First-principles data

r2SCAN with HSE06 band edges gives a Pd-on-Si substitution in beta-silicon nitride (P6₃/m) (in the growth that favours it most) a formation energy ΔEf with the Fermi level at the center of the bandgap of 6.65 eV.
HSE06 predicts that Sr on Hf's site next to Ti on Hf's site in HfO2 (Pca21) (remark: the host may rearrange around Sr_Hf–Ti_Hf(0)) has a metastable (0/−) charge transition level above the VBM of 1.70 eV and a metastable (0/−) charge transition level below the CBM of 4.38 eV.
r2SCAN+rVV10 gives a (101)-oriented surface of AgCuInGaTe₄ (I4̄) (Ag termination above Te and, on the other side, Te termination above In) a surface energy γ̄ (mean of top and bottom surfaces) of 0.49 J/m^2 and an azimuthally averaged mean surface stress (tensile > 0) of 0.1 N/m.
r2SCAN+U gives a (101)-oriented surface of KMnF₄·H₂O (C2/c) (K termination above FH) a surface energy γ of 0.33 J/m^2.
r2SCAN gives the Li-Li pair (Li_Ga–Li_Ga) in wurtzite gallium nitride (P6₃mc) (remark: Li_Ga–Li_Ga(-4) may not be converged) an Eb ((Li_Ga–Li_Ga)[4−] from Li_Ga[2−] + Li_Ga[2−], positive = bound) of -1.96 eV.
r2SCAN predicts that the (001) surface of CaYCuSe2S (Cmcm) (ending in half a plane of CaCuS over Se) has an offset of occupied surface levels above the VB edge of 0.25 eV and a mean of the two principal surface stresses (tension positive) of -0.1 N/m.
r2SCAN predicts that a (100)-oriented surface of Ir₂Si (Pnma) (Si termination above Ir) has a workfunction of 4.94 eV.
PBE0 gives the Sc-W pair (Sc_Hf–W_Hf) in ordered Hf₀.₅Zr₀.₅O₂ (Pc) (an ordered alloy) a (2+/+) charge transition level above the VBM of 0.84 eV, a (+/0) charge transition level above the VBM of 3.63 eV, a (0/−) charge transition level above the VBM of 4.03 eV and a (−/2−) charge transition level above the VBM of 5.23 eV.